First-principles data

4H-silicon carbide, Mg in an interstitial position, 4H, q = +2, n_def = 1×10²⁰ cm⁻³, without phonon-carrier scattering, isotropic average by HSE06 (partly with r2SCAN force constants) + T-matrix and Boltzmann transport (remark: the same calculation in r2SCAN missed its lab check on dopants that give free carriers; the defect's scattering is probably a little low; from a small supercell, whose images affect the defect strongly) -> lattice thermal conductivity suppression (1 − κ_L/κ_L,0) at room temperature 38 %, thermal resistivity increment ΔW (300 K) 1.3 m K/kW
SiGe (F-43m) with In on 6.25% of the Ge sites (1.5×10²¹ cm⁻³), ordered alloy, periodic array of neutral dopants, at the undoped r2SCAN lattice, no spin-orbit coupling by r²SCAN (remark: not checked against measurements) -> rms hole–impurity matrix element times supercell volume at momentum transfer 0.80 Å⁻¹, 0.36 eV from the band edge 130 eV Å³
gas-phase reaction Ru(C6H6) + Si(NH2)4 → RuH(NHSi(NH2)3)(C6H6), second reactant: a molecular model of an amino group; surface modeled: silicon nitride by PW6B95-D3(BJ)//ωB97X-D3(BJ) (ωB97X-V for some structures) (remark: not checked against measurements; another of the model's groups binds in the highest saddle, which may lie too low) -> activation enthalpy at 298 K relative to the separated reactants on the singlet surface -83.0 kJ/mol
Si(111):H (1 H per top Si), etch step (*Si)3Si• + BCl3(g) → (*Si)3SiCl + BCl2(g) (the dangling bond taking Cl from BCl3), cell area 1.15 nm² by r2SCAN+rVV10 (remark: a state is metallic, and so sensitive to the k-mesh) -> ZPE correction to E_a (adsorbed state → TS) -0.03 eV, zero-point energy term in the adsorption energy of the pre-reaction complex 0 eV
a-InGaZnO (In:Ga:Zn = 4:2:3), O atom (bonded to 2 In, 1 Ga and 1 Zn; 2.75 Å from the defect) at interstitial H (charge +1; as a hydroxyl; nearest metals In at 2.6 Å, In at 2.6 Å, In at 2.7 Å, Ga at 2.8 Å and In at 3.0 Å) by HSE06 on r2SCAN geometries (remark: such values missed their lab check; a learned potential made the glass; the sign means little, as η is near 1) -> NQCC C_Q for ¹⁷O -2.56 MHz
amorphous SiO2 between TaN(001) electrodes with 4.0 more O per nm², Ta atom (bonded to 6 N at 2.14 to 2.26 Å; 4.4 Å into the electrode from the electrode's outer plane) in a stack by r2SCAN ΔSCF (remark: atoms' shifts narrowly missed their lab check; one small model of the interface) -> shift in Ta 4f core-electron binding energy (CEBE) on going from TaF₅ gas (vacuum-level zero) to the solid (Fermi-level zero) -11.81 eV, Ta 4f core-level shift (CLS) with respect to the mean line inside the electrode 0.01 eV
amorphous InZnO_x (In/Zn = 1/5), Zn atom (neighbours O at 1.92, 1.95, 1.98 and 2.04 Å; nearest metal Zn at 2.75 Å; 2.43 Å from the defect) at interstitial H (charge +1; as a hydroxyl; nearest metals Zn at 2.4 Å, Zn at 2.4 Å, Zn at 2.6 Å, Zn at 2.7 Å and Zn at 2.7 Å) by r²SCAN (remark: not checked against measurements; a learned potential made the glass; without the cell's charged background, about 0.2 eV higher per unit of positive charge; with the core hole its sign may differ) -> ΔE_B(Zn 1s, initial state) with respect to the pristine-film Zn average 0.17 eV, initial-state Zn 1s core-level binding energy shift relative to the same atom in the defect-free structure 0.38 eV
V_O + 2H defect complex in low-density amorphous InGaZnO₄ (5.24 g cm⁻³), 8 sampled electron trap sites, E_F at the CBM by r²SCAN (remark: a learned potential made the glass; not checked against measurements) -> sites stable in the +2 charge state, as a share of all sites 100 %
the gas-phase reaction tmeda → CH3N(CH3)CHCH2 + HN(CH3)2, tmeda: tetramethylethylenediamine by transition-state theory on ωB97M-V//PBE0-D3(BJ) with Lindemann falloff (remark: this method missed its lab check on main-group rates) -> log10 k (s⁻¹) at 300 °C in 100 Pa N₂ -10.1
gaseous Co(SiH3)(CO)2, name: dicarbonyl(silyl)cobalt by r2SCAN-D4//ωB97X-D3(BJ) (remark: not checked against measurements; a ground state's spin is unsure) -> VIE 8.35 eV, adiabatic ionization potential with rearrangement of the cation 7.13 eV, VEA 1.59 eV, adiabatic electron affinity (AEA) 2.26 eV
SiHMe3 adsorbed on bare RuAl(110), molecular adsorbate, areal density 1.00 nm⁻² by r2SCAN+rVV10 (remark: at best metastable, as a reacted form is lower in r2SCAN+rVV10) -> E_def(surface) 0.02 eV, adsorbate contribution to the deformation energy 0.06 eV, adsorbate-surface interaction energy E_int at the adsorbed geometry -0.75 eV, E_c^nl contribution to E_ads -0.38 eV
Ta (tantalum) in Im3̄m, under uniaxial compression along [100], all other stress components relaxed by GGA-PBEsol -> σ_true (compression positive) at compressive strain ε = 0.8% 1.27 GPa, σ_true (compression positive) at compressive strain ε = 2% 3.24 GPa, σ_true (compression positive) at compressive strain ε = 4% 6.32 GPa, σ_true (compression positive) at compressive strain ε = 6% 7.73 GPa, σ_true (compression positive) at compressive strain ε = 8% 9.86 GPa, σ_true (compression positive) at compressive strain ε = 10% 13.5 GPa
InGaZnO₄ (R3m) with [Ta_Ga] = 7.7×10²⁰ cm⁻³ (6.25% of all Ga sites), Ga/Zn layer-ordered crystal, periodic neutral dopants, pristine r2SCAN cell, no SOC by TASK on r2SCAN geometries (remark: not checked against measurements) -> rms electron–defect scattering matrix element of the dopant multiplied by supercell volume Ω, for q = 0.60 Å⁻¹ at 1.09 eV from the conduction band edge 28 eV Å³
zinc-blende SiGe in F-43m, vacancy of Si, an ordered alloy, net spin 3 μB at charge -1 and 2 μB at charge -2 by HISS (remark: the spin is unsure; such values missed their lab check) -> emission FWHM at 0 K for hole capture in charge state -2 0.12 eV
amorphous InGaO_x (In/Ga = 1/1), O atom (bonded to 2 In and 1 Ga; 3.04 Å from the defect) at interstitial H (charge +1; as a hydroxyl; nearest metals In at 2.7 Å, In at 2.7 Å, In at 2.7 Å, Ga at 3.0 Å and In at 3.3 Å) by r²SCAN (remark: not checked against measurements; a learned potential made the glass; without the cell's charged background, about 0.2 eV higher per unit of positive charge; with the core hole its sign may differ) -> ΔE_B(O 1s, initial state) with respect to the pristine-film O average -0.37 eV, initial-state O 1s core-level binding energy shift relative to the same atom in the defect-free structure 0.08 eV
β-Si₃N₄(0001) (NH₂: 6.0 nm⁻², NH: 6.0 nm⁻²), band of the symmetric N-H stretch of weakly hydrogen-bonded NH2 bonded to Si (3 modes per cell) at the reacting site before the step N-H* + Si(nPr)Cl3 → N-Si(nPr)Cl2* + HCl, 1.5 nm² surface cell by r2SCAN+rVV10 (remark: not checked against measurements) -> IR band intensity per simulation cell (electric field along the surface normal) 0.0 km/mol
NH on Se's site in free-standing monolayer 2H-MoSe2 by HSE (remark: not checked against measurements) -> formation energy when neutral (from N2 gas, H2 gas and solid Se) 0.19 eV
gaseous RuI2(CO)4, name: tetracarbonyldiiodoruthenium by binary-encounter-Bethe (BEB) theory on Hartree-Fock orbitals with an ωB97M-V threshold (remark: not checked against measurements; Hartree-Fock's electronic state may differ from DFT's) -> Maxwellian EII rate coefficient at kT_e = 2 eV 1.3e-15 m³/s, Maxwellian EII rate coefficient at kT_e = 3 eV 8.1e-15 m³/s, Maxwellian EII rate coefficient at kT_e = 5 eV 4.3e-14 m³/s, Maxwellian EII rate coefficient at kT_e = 10 eV 1.9e-13 m³/s
a (001) superlattice of rutile TiO2 and GeO2, 7 and 1 cation planes in turn, stress-free, space group C2/m by r2SCAN+rVV10 (remark: not checked against measurements) -> average bond length at the Ti sites 1.951 Å, minimum bond length around Ti 1.900 Å, effective coordination number of Ti 5.9, Δr_max(Ti) from the ideal site 0.08 Å, average bond length at the Ge sites 1.902 Å, minimum bond length around Ge 1.886 Å
reaction Ru(EtCp)(dmpd)* + O* → Ru(cyclo[C(CHCH3)CHCHCHCH])(dmpd)* + OH* on Ru(10-11), dmpd: 2,4-dimethylpentadienyl by harmonic transition-state theory on rev-vdW-DF2 (remark: this method missed its lab check on barriers; close to its periodic image, so may depend on the cell's size) -> base-10 logarithm of the per-site reverse rate constant in s⁻¹ at 300 °C and unit coverages -21.0
a free-standing (111) film of 5 cation layers cut from polar orthorhombic (Pca21) Hf0.5Zr0.5O2, polar axis c, Hf and Zr in alternate planes, with 2 H2O taken up on each face and 1 × (H⁺ taken off on the positive face and H⁺ added on the negative face) per 45 Å² cell by one-shot HSE06 on r2SCAN+rVV10 orbitals and geometries (remark: not checked against measurements; sensitive to the arrangement of H; the k-mesh can miss a band edge) -> electron affinity from the bulk CBM at the positive polar surface 1.17 eV, E_vac − E_CBM(bulk) at the negative polar face 1.23 eV
bare Ni(100) following hydrogen adsorption, 1.0 × 10¹⁴ cm⁻² H added, reaction 1/2 H2(g) → H(surface), 0.96 nm² supercell by rev-vdW-DF2//r2SCAN+rVV10 (remark: r2SCAN+rVV10 missed its lab check) -> ΔE_r averaged over coverage from 0 to this value -0.49 eV
amorphous SiO₂ film surface with an areal OH density of 4.1/nm², reaction O-H* + CoCp2 → O-Co(C5H5)* + CpH (CoCp2 = bis(cyclopentadienyl)cobalt) at a full inhibitor layer of acetic acid (bound by AcOH + OH* → C2H3O2* + H2O; 3.4 per nm²), less one molecule per cell,, surface cell area 1.45 nm² by HSE06-D3(BJ)//r2SCAN+rVV10 (remark: not checked against measurements; its electronic state is in doubt; one patch of a glass that a learned potential made; the slab has a lower form) -> reaction energy between isolated reactants and isolated products 0.03 eV
the reaction Ta((CH3)3CN)(N(CH3)2)(NH2)* → Ta((CH3)3CN)(N(CH3)2)(NH)* + H* on N-terminated ε-TaN(10-11) by r2SCAN+rVV10//rev-vdW-DF2 (remark: the same calculation in rev-vdW-DF2 missed its lab check) -> energy barrier for the surface reaction from the adsorbed initial state 0.97 eV